Calculated properties

r²SCAN+rVV10 predicts that tetragonal Sr4SiAs4 (I-42m, #121) (no spin) has a density of 4.39 g/cm³ and a cohesive energy of 3.95 eV/atom.